Crystal	System	Method	Remark	Result
initially bare wurtzite ZnO(101̄0) with 1.5 O/nm² each replaced by 2 Br	reaction O(surface) + Br2(g) → 2 Br(surface) + 1/2 O2(g), 1.34 nm² supercell	rev-vdW-DF2//r2SCAN+rVV10	not checked against measurements; a rebuilt layer, which a real surface needn't reach	mean reaction energy (from zero up to this coverage) -1.09 eV
Br adsorbed on clean InP(110), coverage 4.1 nm⁻²	reaction Br(g) → Br(surface), 1.47 nm² supercell	HSE06//r2SCAN+rVV10	r2SCAN+rVV10 missed its lab check on metals; a rebuilt layer, which a real surface needn't reach	mean reaction energy (from zero up to this coverage) -2.67 eV
H adsorbed on clean ZrN(100), coverage 1.2 nm⁻²	reaction 1/2 H2(g) → H(surface), 0.84 nm² supercell	r2SCAN+rVV10	not checked against measurements	mean reaction energy (from zero up to this coverage) -0.28 eV
monolayer MoS2, after adsorbing 8.6 Cl per nm²	reaction 1/2 Cl2(g) → Cl(surface), 1.40 nm² cell	RPBE//r2SCAN+rVV10	not checked against measurements; a rebuilt layer, which a real surface needn't reach	mean reaction energy (from zero up to this coverage) 0.33 eV; mean reaction energy (from 2.9 per nm² up to this coverage) 0.12 eV
initially clean α-MoO₃(010) surface after adsorption of 10.8 HF molecules per nm²	reaction HF(g) → HF(surface, split or whole), 1.29 nm² supercell	HSE06//r2SCAN+rVV10	not checked against measurements; a rebuilt layer, which a real surface needn't reach; the slab may be too thin	mean reaction energy (from zero up to this coverage) -0.40 eV; mean reaction energy (from 7.0 per nm² up to this coverage) -0.34 eV
SrO-terminated tetragonal SrTiO₃(001), initially clean, with 5.0 HBr nm⁻² adsorbed	reaction HBr(g) → HBr(surface, split or whole), 1.21 nm² supercell	(RPA+rSE)@PBEsol//r2SCAN+rVV10	not checked against measurements; a rebuilt layer, which a real surface needn't reach; rSE may overbind here	mean reaction energy (from zero up to this coverage) -2.09 eV
rearranged form of fluorinated α-Al2O3(1-102), with terminal F and bridging F, after replacing 4.9 O per nm² by 2 F each	reaction O(surface) + 2 HF(g) → 2 F(surface) + H2O(g), 1.22 nm² supercell	rev-vdW-DF2//r2SCAN+rVV10	not checked against measurements; a rebuilt layer, which a real surface needn't reach	mean reaction energy (from zero up to this coverage) -1.50 eV; mean reaction energy (from 3.3 per nm² up to this coverage) -1.45 eV
Mo(211) + 8.3 S/nm² (adsorbed on the bare surface)	reaction H2S(g) → S(surface) + H2(g), 0.97 nm² supercell	r2SCAN+rVV10	this method missed its lab check; a rebuilt layer, which a real surface needn't reach; r2SCAN+rVV10's magnetism here may be an artefact	mean reaction energy (from zero up to this coverage) -2.67 eV
initially bare Rh(111), after adsorbing 4.0 I per nm²	reaction I(g) → I(surface), 0.75 nm² cell	r2SCAN+rVV10	this method missed its lab check; r2SCAN+rVV10's magnetism here may be an artefact	mean reaction energy (from zero up to this coverage) -3.53 eV
adatom–rest-atom Si(111)(2×2) dosed from the pristine state to 7.8 adsorbed HCl per nm²	reaction HCl(g) → HCl(surface, split or whole), 1.53 nm² supercell	HSE06//r2SCAN+rVV10	r2SCAN+rVV10 missed its lab check on metals; a rebuilt layer, which a real surface needn't reach	mean reaction energy (from zero up to this coverage) -1.66 eV; mean reaction energy (from 5.9 per nm² up to this coverage) -0.17 eV
Ge(110), with one H on each top Ge atom, after adsorbing 0.7 O per nm²	reaction O(g) → O(surface), 1.36 nm² cell	rev-vdW-DF2//r2SCAN+rVV10	r2SCAN+rVV10 missed its lab check on metals	mean reaction energy (from zero up to this coverage) -5.60 eV
C54-type TiSi₂(001), clean and reconstructed, after Br adsorption at 5.1 nm⁻²	reaction Br(g) → Br(surface), 1.57 nm² supercell	RPBE//r2SCAN+rVV10	not checked against measurements; a rebuilt layer, which a real surface needn't reach	mean reaction energy (from zero up to this coverage) -3.08 eV